Simulation summary

Within HSE06 on r2SCAN geometries, an O atom (bonded to 2 In and 2 Zn; 3.86 Å from the defect) at an O vacancy holding two H (charge 0; as two H on metals; the missing O was bonded to 3 In and 1 Zn; nearest metals Zn at 1.9 Å, In at 2.1 Å, In at 2.2 Å, In at 2.8 Å and In at 3.0 Å) in amorphous indium-zinc oxide (1:1 In:Zn) (remark: such values missed their lab check; a learned potential made the glass) is found to have a quadrupole coupling C_Q of ¹⁷O of 4.97 MHz.

Within binary-encounter-Bethe (BEB) theory on G0W0 levels//ωB97X-D3(BJ), gaseous GeMe2(NMe2) (name: (dimethylamido)dimethylgermanium) (remark: not checked against measurements) is found to have a total electron-impact ionization cross section at 8 eV of 0.192 Å², a total electron-impact ionization cross section at 10 eV of 0.732 Å², a total electron-impact ionization cross section at 12 eV of 1.59 Å², a total electron-impact ionization cross section at 15 eV of 3.48 Å², a total electron-impact ionization cross section at 20 eV of 7.92 Å² and a total electron-impact ionization cross section at 30 eV of 14.1 Å².

Ti(cyclo[CCHCHCHCH])(CH3)2Cp adsorbed on Si/Ti-terminated Ti5Si3(0001) was studied in optB88-vdW//rev-vdW-DF2 (remark: the same calculation in rev-vdW-DF2 missed its lab check; the program warned about an electronic state; an adsorbate's ring lies on the surface, and has nearly left its metal), where its formation energy (against Ti(s), CH4(g) and H2(g)) equals 9.34 eV.

Within PBEsol on HSE06 geometries, vanadium substituting for gallium in β-gallia (No. 12) (charge +1, spin 1/2, on the Ga site with 6 O at a mean 2.00 Å, about Cs symmetry, nucleus: V with 6 O at 1.87 to 2.07 Å, part of the defect and with the most spin) is found to have a net spin on the atom (in its Voronoi cell) of 0.956 electrons.

Within GGA-PBEsol, cubic zirconium(III) nitride (ZrN) (No. 225) ([221] tensile deformation with full transverse and shear relaxation) (remark: the same calculation in r2SCAN missed its lab check) is found to have an ideal tensile strength (first peak of the true stress) of 52.8 GPa.

The etch step *OH + *OH → *O + H2O(g) (H2O forming from OH and a neighbouring OH; once the site has reacted with 2 HF) on adsorbate-free m-HfO2(-111) (cell area 1.31 nm²) was studied in r2SCAN+rVV10 (remark: not checked against measurements; other bonds change too; the initial surface may have a lower form; the reference surface relaxed to a lower form), where its reaction energy (to the separated products) equals 3.15 eV and its reaction energy (to the separated products, at the best site found) equals 1.56 eV.

The nitrogen-copper pair (N_O–Cu_i) in α-aluminium oxide (No. 167) (charge +3, spin 3/2, about C1 symmetry, nucleus: O with 4 Al at 1.89 to 2.17 Å and 1 Cu at 1.93 Å, 2.75 Å from the atom with the most spin) was studied in HSE, where its principal ¹⁷O hyperfine value (smallest in size) equals -4.86 MHz, its principal ¹⁷O hyperfine value (middle in size) equals -6.32 MHz, its principal ¹⁷O hyperfine value (largest in size) equals -33.0 MHz and its core-polarization part of the isotropic ¹⁷O hyperfine coupling equals 7.65 MHz.

Within r2SCAN+rVV10 on rescaled PBEsol geometries, triangular 10-atom Ti islands on the (0001) surface of Ti (P63/mmc) (unreconstructed, one layer high on the crystal's own sites, 6×6 cell, one bounded by A steps (square microfacets) and one by B steps (triangular microfacets)) (remark: not checked against measurements; run without spin, though a magnetic state may lie lower; includes the corners and the periodic images) is found to have an energy of the A-step island minus the B-step island's of 312 meV and an energy of the A-step island minus the B-step island's (per atomic spacing of perimeter) of 23.3 meV.

the gas-phase protolysis Hf(N(CH3)2)4 + CH3CH(CH3)OH → Hf(CH3CH(CH3)O)(N(CH3)2)3 + HN(CH3)2 was studied in ωB97X-D3(BJ), where its reaction entropy at 298 K and 1 bar equals -2.4 J/(mol K) and its zero-point contribution to the reaction enthalpy equals 4.1 kJ/mol.

An O atom (bonded to C; one of 2 alike) of intact adsorbed CoCp(CO)2 on bare GaAs (110) substrate (θ = 0.74 nm⁻²) was studied in PBEsol ΔSCF on r2SCAN+rVV10 geometries (remark: not checked against measurements; less sure, as electrons probably drifted into a level that the hole pulls down), where its core-level O 1s binding-energy shift (relative to O bonded to C in gaseous CoCp(CO)2) equals -0.47 eV.

Within harmonic transition-state theory on RPBE//rev-vdW-DF2, the reaction MoCp(CO)2(NO)* + O* → Mo(cyclo[CCHCHCHCH])(CO)2(NO)* + OH* on Mo(110) precovered with 4.6 O per nm² (1.75 nm² cell) (remark: the barrier may be too high, as the path starts above the reactants' lowest state; may be too fast, as any rise to the separated fragments isn't counted) is found to have a log10 of the forward rate constant in s⁻¹ (200 °C, per site at unit coverages) of -17.7, a log10 of the forward rate constant in s⁻¹ (300 °C, per site at unit coverages) of -12.2 and a log10 of the forward rate constant in s⁻¹ (400 °C, per site at unit coverages) of -8.4.

Within optB88-vdW//rev-vdW-DF2, CH3N(CH3)CHCH(a) → N(CH3)2(a) + C2H2(a) at the Al-terminated NiAl(100) surface (remark: the same calculation in rev-vdW-DF2 missed its lab check) is found to have an activation barrier from the adsorbed reactant of 0.51 eV.

the Ni-decorated Σ7(321)/[-111] STGB in fcc-Cu (substitutional (Cu replaced), solute loading 1.05 atoms per nm²) was studied in LAK + Landauer transport (remark: the same calculation in r2SCAN missed its lab check on pure metals' clean boundaries; the solute hardly binds there; the solute's site lies off the boundary plane; may not be converged), where its specific resistance added to the clean boundary's equals 0.012 fΩ m², its specific resistance equals 0.174 fΩ m², its mean electron reflection probability equals 16.6 % and its Landauer conductance per area equals 0.9525 ×10¹⁵ S/m².

a vacant Si site near the boundary between Si2N2O and a Si(001) substrate (0.9 Å into the Si from interface 2, at a site bonded to 1 N + 1 O + 2 Si, Fermi level at the VBM of Si, against Si) was studied in r²SCAN (remark: one site in one model; not checked against measurements), where its formation energy (charge +1) equals 2.70 eV.

Within HISS, a vacant Si site near the boundary between SiO2 and a Si(111) substrate (7.8 Å into the Si from interface 2, at a site bonded to 4 Si) (remark: one site in one model; shallow levels aren't counted; a nearby site is lower; a lower state of another sort isn't counted) is found to have a stable charge with the Fermi level at the VBM of Si of 2 e and a stable charge with the Fermi level at the CBM of Si of -2 e.

Within optB86b-vdW on r2SCAN geometries, rhodium substituting for nitrogen in tetragonal Ta4N5 (No. 87) (energetically preferred site among the inequivalent ones) (remark: not checked against measurements) is found to have a solution energy (against bulk Rh and N2) of 3.36 eV.

Within HSE06 ΔSCF, an O atom (bonded to 2 Si at 1.63 to 1.64 Å with an angle of 151°; 2.0 Å from the defect's centre; 0.1 Å into the Si from the Si/SiO2 interface at the channel's lower face) at a Si dangling bond (backed by two Si and one O) with added F (charge 0; at the Si/SiO2 interface at the channel's lower face) in a stack of HfO2/SiO2/Si(001) stack (model 2) (remark: atoms' shifts narrowly missed their lab check; one small model of the interface) is found to have a core-level O 1s binding-energy shift (relative to the same atom without the defect) of 0.16 eV.

N on Si's site with added H near the interface of SiO2 on Si0.75Ge0.25(001) strained to Si (8.1 Å deep in Si0.75Ge0.25, measured from interface 1) was studied in HSE (remark: one site in one model; the passivant doesn't stay bonded at the defect; not checked against measurements), where its passivation reaction energy (negative if exothermic) exchanging atoms with H2 molecules (Fermi level at mid-gap of Si0.75Ge0.25) equals -0.48 eV.

An O atom (bonded to 3 In and 1 Zn; 3.22 Å from the defect) at an O vacancy holding one H (charge -1; as H on metal; the missing O was bonded to 4 In; nearest metals In at 2.0 Å, In at 2.2 Å, In at 2.3 Å, In at 2.4 Å and Zn at 3.3 Å) in amorphous indium-zinc oxide (5:1 In:Zn) was studied in HSE06 on r2SCAN geometries (remark: such values missed their lab check; a learned potential made the glass; it may ionize in a larger cell; metals trap two of the electrons, and in HSE06 such forms are almost never as stable as charge +1), where its quadrupole coupling C_Q of ¹⁷O equals 3.23 MHz.

Within r²SCAN, an O atom (bonded to 1 Ga and 3 Zn; 2.87 Å from the defect) at an O vacancy holding one H (charge +1; as H on metal; the missing O was bonded to 1 Ga and 2 Zn; nearest metals Ga at 1.7 Å, Zn at 2.0 Å, Zn at 2.1 Å, Ga at 3.0 Å and Zn at 3.4 Å) in amorphous gallium-zinc oxide (1:2 Ga:Zn) (remark: not checked against measurements; a learned potential made the glass; without the cell's charged background, about 0.2 eV higher per unit of positive charge; with the core hole its sign may differ) is found to have an initial-state O 1s binding-energy shift (relative to its element's mean in the defect-free film) of -0.03 eV and an initial-state O 1s binding-energy shift (relative to the same atom without the defect) of 0.19 eV.

Mn substituting for Si at the (101) twin boundary in C54 TiSi2 (1.24 solute atoms per nm², with a the shortest axis and c the longest) was studied in LDA + Landauer transport (remark: the same calculation in r2SCAN missed its lab check on pure metals' clean boundaries; what a magnetic solute adds depends strongly on the functional; may not be converged), where its specific resistance added to the clean boundary's equals 0.202 fΩ m², its specific resistance equals 1.18 fΩ m², its mean electron reflection probability equals 43.1 % and its Landauer conductance per area equals 0.3653 ×10¹⁵ S/m².

A Ga atom (bonded to 4 O and 1 H; to 4 O without the defect; 1.76 Å from the defect) at an O vacancy with one H 2.2 Å away (charge -1; as H on metal; the missing O was bonded to 2 Ga and 1 Zn; the metals nearest to the vacant site are Ga at 1.4 Å, Ga at 1.6 Å, Zn at 2.4 Å, Ga at 2.7 Å and Zn at 3.1 Å) in amorphous gallium-zinc oxide (5:1 Ga:Zn) was studied in HSE06 on r2SCAN geometries (remark: such values missed their lab check; a learned potential made the glass; metals trap two of the electrons), where its quadrupole coupling C_Q of ⁷¹Ga equals 25.0 MHz.

The iron-vacancy pair (Fe_Ga–V_Ga) in wurtzite gallium mononitride (No. 186) (overall spin moment 2 μB when the defect charge is 0, 3 μB when it is -1) was studied in DD-r2SCAN (remark: the spin is unsure; may be a broken-symmetry spin state; such values missed their lab check), where its emission width at 0 K (hole capture at charge -1) equals 0.34 eV.

non-polar orthorhombic HfO2 (space group Pbcn) co-doped with 12.5 cat.% Al and 6.25 cat.% Mo (relaxed lattice parameters and positions (zero stress), one Hf26Al4Mo2O64 SQS, no configurational averaging) was studied in HSE06 on r2SCAN+rVV10 geometries (remark: not checked against measurements), where its highest filled level relative to the polar Pca21 phase's (aligned at the anions) equals -0.08 eV and its lowest empty level relative to the polar Pca21 phase's (aligned at the anions) equals 0.07 eV.

Within r2SCAN-D4/SMD//B3LYP-D4, the aqueous reaction Si(NH2)3-NH2 + H3PO4 + H3O⁺ (Si–N cleavage, silicon nitride cluster model) (associative mechanism, not the lowest pathway located, 3 additional explicit waters, preformed etchant complex at 1 mol/L) (remark: this method missed its lab check; ωB97M-V's Si-N barriers are far below those from measured etch rates) is found to have a Gibbs energy barrier at 25 °C (largest rise from the reactants or any minimum reached first) of 75.2 kJ/mol.

a regular Si-Si bond with added 2 F near the interface of SiO2 on Si0.5Ge0.5(001) strained to Si (1.6 Å deep in Si0.5Ge0.5, measured from interface 1) was studied in r²SCAN (remark: one site in one model; shallow levels aren't counted; its depth differs with its charge), where its stable charge across the gap of Si0.5Ge0.5 equals 0.00 e.

Within r²SCAN, an O atom (neighbours Zn at 1.97 Å (which has 4 O), Zn at 1.98 Å (4 O), Zn at 2.02 Å (4 O), In at 2.16 Å (6 O)) in amorphous In-Zn oxide (In:Zn = 1:2) (defect-free, quenched sample 3) (remark: not checked against measurements; a learned potential made the glass) is found to have an initial-state O 1s binding-energy shift (relative to its element's mean in the defect-free film) of -0.12 eV.

Within r²SCAN, a Ga atom (with a share of the trapped electrons; neighbours O at 1.89, 1.90 and 2.00 Å; nearest metal Ga at 2.65 Å; 1.51 Å from the defect) at an O vacancy (charge 0; the missing O was bonded to 2 Ga and 2 Zn; nearest metals Ga at 1.5 Å, Ga at 1.6 Å, Zn at 2.5 Å, Zn at 2.8 Å and Zn at 3.3 Å) in amorphous 1:1:4 indium-gallium-zinc oxide (remark: such values missed their lab check; a learned potential made the glass; includes a lasting rearrangement of the glass; the sign means little, as η is near 1) is found to have a quadrupole coupling C_Q of ⁷¹Ga of 18.1 MHz and a field-gradient asymmetry η of 0.81.

Within GGA-PBEsol, the step along the [01-1] direction, of the type produced by an offcut toward (111), on the (211)-oriented surface of cubic wolfram (W) (No. 229) (no reconstruction, monolayer-high, from the (533) vicinal surface with 14.6 Å wide terraces) is found to have a lowering of the step energy by relaxation (per period) of 162 meV, a number of missing neighbours per period (within 3.28 Å, beyond the terraces') of 1.33, a step period of 4.46 Å and a step height of 1.29 Å.

Within r²SCAN, palladium substituting for aluminum in tetragonal niobium trialuminide (NbAl3) (No. 139) (most stable of the symmetry-inequivalent sites, chemical-potential limits from the pure elements or the onset of spontaneous vacancies, other compounds neglected) (remark: not checked against measurements) is found to have a solution energy (Nb-rich, Pd from bulk Pd) of -0.65 eV and a solution energy (Al-rich, Pd from bulk Pd) of -0.01 eV.

An O atom (bonded to 2 In and 1 Zn; to 2 In, 1 Ga and 1 Zn without the defect; 2.78 Å from the defect) at interstitial H (charge -1; as H on metal; nearest metals Ga at 1.7 Å, Zn at 1.7 Å, Ga at 2.4 Å, In at 2.9 Å and In at 2.9 Å) in amorphous 3:2:1 indium-gallium-zinc oxide was studied in HSE06 on r2SCAN geometries (remark: such values missed their lab check; a learned potential made the glass; usually not the lowest form at this charge), where its quadrupole coupling C_Q of ¹⁷O equals 3.95 MHz.

a bilayer of GaSe-type GaInSe2 (Se-Ga-In-Se from the bottom) on GaSe-type GaInSe2 (Se-In-Ga-Se from the bottom) in AbbA BccB stacking (registry given bottom first, anions in caps) was studied in DFT-LDA (remark: not checked against measurements), where its interlayer spacing between the facing atomic planes equals 2.999 Å, its electrostatic potential step (vacuum above minus below) equals -30.1 mV, its interlayer shear mode of rigid layers equals 14.8 cm-1, its interlayer breathing mode of rigid layers equals 24.6 cm-1 and its mean electrostatic potential at the upper layer's atoms minus the lower's equals -32.0 mV.